First-principles data

| crystal | symmetry | case | theory | result |
|---|---|---|---|---|
| NpAsS | P4/nmm | (100) surface, thickness t = 5.7 Å | MS1 | largest atomic spin magnetic moment 3.443 Bohr magnetons |
| Fe3Co4NiB4 | Cm | Mn-for-Fe substitution (Mn_Fe) (next to 4 B, 5 Co, 3 Fe and 3 Ni), 1 in every 9 substituted | r²SCAN | substitution energy E_sub -0.42 eV |
| Cr3Pd2 | I4/mmm | (110) surface, thickness t = 7.8 Å | LDA | average DOS within approximately ±0.2 eV of the Fermi level 0.962 states/eV per atom |
| Sr2Ti2Bi2OF2 | I4/mmm | (100) surface, thickness t = 4.1 Å | r²SCAN+SOC | surface energy per unit area 0.82 J/m2 |
| Hf3Zr3PdSb2 | P31m | neutral vacant Zr site (Va_Zr), supercell size: 27 atoms | HSE06 | average DOS within approximately ±0.4 eV of the Fermi level 0.573 states/eV per atom |
| Mg2CdZn2Se5 | Imm2 | (100) surface, thickness t = 4.1 Å | HISS | conduction band minimum below the vacuum level 3.09 eV |
| 3R-gallium selenide | - | Ru-for-Ga substitution (Ru_Ga) (site 2 of 2), 1 in every 14 substituted | HSE06+D3(BJ) | computed energy of the lowest unoccupied state relative to the highest occupied state 0.774 eV; net spin magnetisation per cell 1 Bohr magnetons; largest atomic spin magnetic moment 0.660 Bohr magnetons |
| Ca3PdCu | - | (010) film, about 8 Å thick (on the ordered crystal's own axes) | WC | average DOS within approximately ±0.2 eV of the Fermi level 0.539 states/eV per atom |
| RuIr4 | I4/m | (110) surface, thickness t = 17.1 Å | GGA-PBEsol | work function Φ 5.06 eV |
| BaTiSn2O6 | P4mm | - | AM05 | computed band gap 1.35 eV |
| Sc4HfAl2 | R-3m | (10-11) surface, thickness t = 8.2 Å | GGA-PBEsol | work function Φ 2.97 eV |
| TiAuIn2 | P4/mmm | neutral vacant Ti site (Va_Ti), 32-atom cell, μ_i = μ_i(pure element) | r²SCAN | E_form 0.77 eV |